- 3C-carborundum (F-43m, #216), Au_Si defect, 3C polytype, charge 0, spin 3/2, about Td symmetry, nucleus: Si with 4 C at 1.85 to 1.89 Å, 3.12 Å from the atom with the most spin, mean of 12 alike: r2SCAN on HSE06 geometries (remark: the isotropic part lacks core polarization) isotropic ²⁹Si hyperfine coupling a 3.62 MHz, axial ²⁹Si hyperfine coupling b (A∥ = a + 2b) -0.24 MHz
- quartz (silicon(IV) oxide) (P3_221, #154), Tc_Si defect, charge -1, spin 2, about C2 symmetry, nucleus: Si with 4 O at 1.57 to 1.63 Å, 3.29 Å from the atom with the most spin, mean of 2 alike: r2SCAN on HSE06 geometries (remark: the isotropic part lacks core polarization) isotropic ²⁹Si hyperfine coupling a -9.66 MHz, axial ²⁹Si hyperfine coupling b (A∥ = a + 2b) -0.75 MHz
- diamond cubic Si (Fd-3m), Bi on Si's site next to a vacancy of Si, charge -1, spin 1, about C3v symmetry, nucleus: Si with 3 Si at 2.34 Å and 1 Bi at 2.71 Å, 4.51 Å from the atom with the most spin, mean of 3 alike: HSE06 (remark: the isotropic part lacks core polarization) isotropic ²⁹Si hyperfine coupling a -14.4 MHz, axial ²⁹Si hyperfine coupling b (A∥ = a + 2b) -3.40 MHz